Computed values

Q: What does r2SCAN+rVV10 give for wurtzite Ga₀.₇₅Sc₀.₂₅N with 4.17% La on the cation sublattice (zero stress, single Ga₃₄Sc₁₂La₂N₄₈ SQS, homogeneous polarization switching via the nonpolar h-BN-like phase) (remark: not checked against measurements)?
A: The energy barrier for polarization reversal is 267.8 meV per formula unit, the energy offset of the reversed-polarization state from the starting state, without dopant migration is 7.5 meV per formula unit and the Ps = ΔP/2 along the c axis is 117.3 μC cm⁻².

Task: estimate the r2SCAN+rVV10 result for wurtzite GaN with 4.17% B on the cation sublattice ((0001) film under -1% biaxial strain, one quasirandom Ga₄₆B₂N₄₈ supercell, lowest of the unconstrained polarization-reversal paths found, 48 f.u. reversed) (remark: not checked against measurements).
Answer: energy barrier for polarization reversal 121.1 meV per formula unit

Task: estimate the HSE06 on r2SCAN+rVV10 geometries result for polar orthorhombic (Pca21) HfO2 with Gd on 12.5% of the cation sites and Ta on 12.5% of the cation sites (stress-free, one quasi-random Hf24Gd4Ta4O64 cell, lowest unconstrained path found for polarization reversal in 32 formula units) (remark: not checked against measurements).
Answer: energy barrier for polarization reversal 22.8 meV per formula unit

Q: What does HSE06 on r2SCAN+rVV10 geometries give for wurtzite ZnO with 41.7% Cd on the cation sublattice (zero stress, single Zn₂₈Cd₂₀O₄₈ SQS, homogeneous polarization switching via the nonpolar h-BN-like phase) (remark: not checked against measurements)?
A: The energy barrier for polarization reversal is 103.8 meV per formula unit.

Q: What does HSE06 on r2SCAN+rVV10 geometries give for wurtzite AlN with Ca on 8.33% of the cation sites and Hf on 8.33% of the cation sites (stress-free, one quasi-random Al40Ca4Hf4N48 cell, lowest unconstrained path found for polarization reversal in 48 formula units) (remark: not checked against measurements)?
A: The energy barrier for polarization reversal is 68.9 meV per formula unit.

Q: What does LDA give for Hf₀.₅Zr₀.₅O₂ in the polar orthorhombic Pca2_1 structure with La replacing 6.25% and Ti replacing 3.12% of the cations, charge-balanced by vacancies on 1.56% of the O sites (zero stress, single Zr₁₅Hf₁₄La₂TiO₆₃ SQS, homogeneous polarization switching via the tetragonal phase) (remark: not checked against measurements)?
A: The energy barrier for polarization reversal is 30.9 meV per formula unit, the energy offset of the reversed-polarization state from the starting state, without dopant migration is 8.4 meV per formula unit and the Ps = ΔP/2 along the c axis is 49.6 μC cm⁻².

Task: estimate the r2SCAN+rVV10 result for the polar Pca2₁ phase of Hf₀.₅Zr₀.₅O₂ with 6.25 cat.% La and compensating vacancies on 1.56% of O sites ((001) film under -1% biaxial strain, one quasirandom Hf₁₅Zr₁₅La₂O₆₃ supercell, lowest of the unconstrained polarization-reversal paths found, 32 f.u. reversed) (remark: not checked against measurements).
Answer: energy barrier for polarization reversal 34.0 meV per formula unit

Task: estimate the PBEsol result for polar orthorhombic (Pca21) Hf0.5Zr0.5O2 with Al on 3.12% of the cation sites, Ga on 3.12% of the cation sites and compensating vacancies on 1.56% of the O sites (stress-free, one quasi-random Hf15Zr15AlGaO63 cell, lowest unconstrained path found for polarization reversal in 32 formula units) (remark: not checked against measurements).
Answer: energy barrier for polarization reversal 30.5 meV per formula unit

Q: What does LDA give for Pca2_1 ZrO₂:Ge with 6.25% Ge on the cation sublattice and 3.12% uncompensated O vacancies on the O sublattice (zero external stress, single Zr₃₀Ge₂O₆₂ SQS cell, concerted ferroelectric switching by O migration across the cation layers via Pbcm) (remark: not checked against measurements)?
A: The energy barrier for polarization reversal is 119.6 meV per formula unit, the energy offset of the reversed-polarization state from the starting state, without dopant migration is -2.2 meV per formula unit and the Ps = ΔP/2 along the c axis is 69.9 μC cm⁻².

Q: What does r2SCAN+rVV10 give for the polar Pca2₁ phase of HfO₂ with 3.12 cat.% Ca and compensating vacancies on 1.56% of O sites ((111) epitaxial film, biaxial strain of -2%, alloy modelled by one Hf₃₁CaO₆₃ SQS, spatially uniform switching by oxygen transit through the metal planes, via Pbcm) (remark: not checked against measurements)?
A: The energy barrier for polarization reversal is 149.6 meV per formula unit, the energy offset of the reversed-polarization state from the starting state, without dopant migration is 0.4 meV per formula unit, the Ps = ΔP/2 along the c axis is 64.8 μC cm⁻² and the spontaneous polarisation normal to the film surface, Ps,⊥ is 38.7 μC cm⁻².

Task: estimate the r2SCAN+rVV10 result for wurtzite GaN with Li on 8.33% of the cation sites and Nb on 8.33% of the cation sites (stress-free, one quasi-random Ga40Li4Nb4N48 cell, lowest unconstrained path found for polarization reversal in 48 formula units) (remark: not checked against measurements).
Answer: energy barrier for polarization reversal 87.7 meV per formula unit

Q: What does HSE06 on r2SCAN+rVV10 geometries give for wurtzite GaN with 16.7% La on the cation sublattice (Ga₄₀La₈N₄₈ SQS (one configuration), (0001) film strained biaxially by 0%, homogeneous +P to -P or reverse switching through the layered hexagonal structure) (remark: not checked against measurements)?
A: The energy barrier for polarization reversal is 444.4 meV per formula unit.

Task: estimate the r2SCAN result for cation–anion codoped Pca2₁ HfO₂ (Gd on 3.12% of cation sites, F on 1.56% of anion sites) (zero stress, single Hf₃₁GdO₆₃F SQS, homogeneous polarization switching via the tetragonal phase) (remark: not checked against measurements).
Answer: energy barrier for polarization reversal 81.6 meV per formula unit, energy offset of the reversed-polarization state from the starting state, without dopant migration 2.6 meV per formula unit and Ps = ΔP/2 along the c axis 50.2 μC cm⁻²

Q: What does LDA give for the polar Pca2₁ phase of ZrO₂ with 3.12 cat.% Zn and compensating vacancies on 1.56% of O sites (zero stress, single Zr₃₁ZnO₆₃ SQS, homogeneous polarization switching via the tetragonal phase) (remark: not checked against measurements)?
A: The energy barrier for polarization reversal is 25.1 meV per formula unit, the energy offset of the reversed-polarization state from the starting state, without dopant migration is 7.1 meV per formula unit and the Ps = ΔP/2 along the c axis is 51.5 μC cm⁻².

Q: What does HSE06 on r2SCAN+rVV10 geometries give for polar orthorhombic (Pca21) HfO2 ((011) film at -2% biaxial strain, lowest unconstrained path found for polarization reversal in 32 formula units) (remark: not checked against measurements; the path passes a structure below both polar states)?
A: The energy barrier for polarization reversal is 25.2 meV per formula unit.

Q: What does LDA give for HfO₂ in the polar orthorhombic Pca2_1 structure with Y replacing 6.25% and Ti replacing 3.12% of the cations, charge-balanced by vacancies on 1.56% of the O sites (zero stress, single Hf₂₉Y₂TiO₆₃ SQS, lowest-energy unconstrained switching path found, 32 f.u. reversed) (remark: not checked against measurements)?
A: The energy barrier for polarization reversal is 27.5 meV per formula unit.

Task: estimate the HSE06 on r2SCAN+rVV10 geometries result for Mo-doped polar orthorhombic (Pca2_1) HfO₂ with Mo on 6.25% of the cation sites and compensating vacancies on 3.12% of the cation sites (zero external stress, single Hf₂₉Mo₂O₆₄ SQS cell, concerted ferroelectric switching by O migration across the cation layers via Pbcm) (remark: not checked against measurements).
Answer: energy barrier for polarization reversal 179.0 meV per formula unit

Q: What does r2SCAN+rVV10 give for the polar Pca2₁ phase of ZrO₂ with 18.8 cat.% Bi and compensating vacancies on 4.69% of O sites (zero stress, single Zr₂₆Bi₆O₆₁ SQS, lowest-energy unconstrained switching path found, 32 f.u. reversed) (remark: not checked against measurements; a more distorted form of the stress-free polar phase is lower)?
A: The energy barrier for polarization reversal is 65.3 meV per formula unit.

Q: What does r2SCAN+rVV10 give for the polar Pca2₁ phase of ZrO₂ with 6.25 cat.% Y and compensating vacancies on 1.56% of O sites (uniform switching with polar-spacer interchange, (111) film, ε_biax = +2%, one quasirandom Zr₃₀Y₂O₆₃ cell) (remark: not checked against measurements)?
A: The energy barrier for polarization reversal is 15.9 meV per formula unit, the energy offset of the reversed-polarization state from the starting state, without dopant migration is 10.0 meV per formula unit, the Ps = ΔP/2 along the c axis is 40.3 μC cm⁻² and the spontaneous polarisation normal to the film surface, Ps,⊥ is 22.9 μC cm⁻².

Task: estimate the HSE06 on r2SCAN+rVV10 geometries result for cation–anion codoped Pca2₁ HfO₂ (La on 12.5% of cation sites, F on 6.25% of anion sites) (zero external stress, single Hf₂₈La₄O₆₀F₄ SQS cell, concerted ferroelectric switching by O migration across the cation layers via Pbcm) (remark: not checked against measurements).
Answer: energy barrier for polarization reversal 173.8 meV per formula unit

Q: What does HSE06 on r2SCAN+rVV10 geometries give for (Na, Al)-codoped w-ZnO with Na on 16.7% and Al on 16.7% of cation sites (zero stress, single Zn₃₂Na₈Al₈O₄₈ SQS, lowest-energy unconstrained switching path found, 48 f.u. reversed) (remark: not checked against measurements)?
A: The energy barrier for polarization reversal is 40.6 meV per formula unit.

Task: estimate the r2SCAN+rVV10 result for wurtzite Al₀.₇₅Sc₀.₂₅N with 16.7% Ga on the cation sublattice (Al₂₈Sc₁₂Ga₈N₄₈ SQS (one configuration), (0001) film strained biaxially by -2%, homogeneous +P to -P or reverse switching through the layered hexagonal structure) (remark: not checked against measurements).
Answer: energy barrier for polarization reversal 484.7 meV per formula unit and energy offset of the reversed-polarization state from the starting state, without dopant migration 4.8 meV per formula unit

Task: estimate the r2SCAN result for Ge-substituted Pca2₁ ZrO₂, 6.25% of cation sites ((001) film under -2% biaxial strain, one quasirandom Zr₃₀Ge₂O₆₄ supercell, lowest of the unconstrained polarization-reversal paths found, 32 f.u. reversed) (remark: not checked against measurements; the path passes a structure below both polar states).
Answer: energy barrier for polarization reversal 6.9 meV per formula unit

Task: estimate the LDA result for the polar Pca2₁ phase of HfO₂ with 12.5 cat.% La and compensating vacancies on 3.12% of O sites (zero stress, single Hf₂₈La₄O₆₂ SQS, lowest-energy unconstrained switching path found, 32 f.u. reversed) (remark: not checked against measurements).
Answer: energy barrier for polarization reversal 92.1 meV per formula unit

Task: estimate the r2SCAN+rVV10 result for the polar Pca2₁ phase of Hf₀.₅Zr₀.₅O₂ with 6.25 cat.% Y and compensating vacancies on 1.56% of O sites (+2% biaxially strained (001) film, disorder represented by a single Hf₁₅Zr₁₅Y₂O₆₃ SQS, concerted polarization flip along the tetragonal pathway) (remark: not checked against measurements; the tetragonal structure is no minimum here, so the path may pass by others).
Answer: energy barrier for polarization reversal 44.7 meV per formula unit, energy offset of the reversed-polarization state from the starting state, without dopant migration 14.8 meV per formula unit and Ps = ΔP/2 along the c axis 41.9 μC cm⁻²

Q: What does HSE06 on r2SCAN+rVV10 geometries give for wurtzite GaN with Sc on 16.7% of the cation sites ((0001) film at -1% biaxial strain, one quasi-random Ga40Sc8N48 cell, uniform polarization reversal through the layered hexagonal structure) (remark: not checked against measurements)?
A: The energy barrier for polarization reversal is 507.4 meV per formula unit.

Q: What does HSE06 on r2SCAN+rVV10 geometries give for HfO₂ in the polar orthorhombic Pca2_1 structure with Al replacing 3.12% and Gd replacing 3.12% of the cations, charge-balanced by vacancies on 1.56% of the O sites (zero external stress, single Hf₃₀AlGdO₆₃ SQS cell, concerted ferroelectric switching by O migration across the cation layers via Pbcm) (remark: not checked against measurements)?
A: The energy barrier for polarization reversal is 174.9 meV per formula unit.

Q: What does r2SCAN+rVV10 give for polar orthorhombic (Pca21) ZrO2 with Ba on 3.12% of the cation sites and compensating vacancies on 1.56% of the O sites ((111) film at 0% biaxial strain, one quasi-random Zr31BaO63 cell, lowest unconstrained path found for polarization reversal in 32 formula units) (remark: not checked against measurements)?
A: The energy barrier for polarization reversal is 46.0 meV per formula unit.

Task: estimate the LDA result for the polar Pca2₁ phase of Hf₀.₅Zr₀.₅O₂ with 6.25 cat.% Ga and compensating vacancies on 1.56% of O sites ((001) film under 0% biaxial strain, one quasirandom Hf₁₅Zr₁₅Ga₂O₆₃ supercell, lowest of the unconstrained polarization-reversal paths found, 32 f.u. reversed) (remark: not checked against measurements).
Answer: energy barrier for polarization reversal 29.6 meV per formula unit

Q: What does r2SCAN+rVV10 give for wurtzite AlN doped with 16.7% Sc on the cation sites, with the dopants aligned in continuous columns along the c axis (Al₄₀Sc₈N₄₈ cell at zero stress, uniform ferroelectric switching through the h-BN-like structure) (remark: not checked against measurements)?
A: The energy barrier for polarization reversal is 166.9 meV per formula unit and the energy offset of the reversed-polarization state from the starting state, without dopant migration is 0.0 meV per formula unit.

Task: estimate the LDA result for the polar Pca2₁ phase of ZrO₂ with 3.12 cat.% Ca and compensating vacancies on 1.56% of O sites ((001) epitaxial film, biaxial strain of +2%, alloy modelled by one Zr₃₁CaO₆₃ SQS, spatially uniform switching by oxygen transit through the metal planes, via Pbcm) (remark: not checked against measurements).
Answer: energy barrier for polarization reversal 128.8 meV per formula unit, energy offset of the reversed-polarization state from the starting state, without dopant migration -0.1 meV per formula unit and Ps = ΔP/2 along the c axis 66.2 μC cm⁻²

Q: What does HSE06 on r2SCAN+rVV10 geometries give for Y/Ta co-substituted Pca2₁ Hf₀.₅Zr₀.₅O₂ (Y on 3.12% of cation sites, Ta on 3.12% of cation sites) (stress-free, one SQS (Hf₁₅Zr₁₅YTaO₆₄), homogeneous switching, polar layers become spacers and spacers become polar) (remark: not checked against measurements; may be too low, as this method's own top may lie elsewhere; another path to the same state is lower)?
A: The energy barrier for polarization reversal is 43.2 meV per formula unit.